Within PBEsol on r²SCAN geometries, dissolved Re in VN (space group P-6m2) (rich limits set by the pure elements or spontaneous vacancies, ignoring other compounds) (remark: the same calculation in r2SCAN missed its lab check) is found to have an equilibrium activation energy of diffusion by V vacancies, from its most stable site (V-rich) of 7.33 eV and an equilibrium activation energy of diffusion by V vacancies, from its most stable site (N-rich) of 4.57 eV.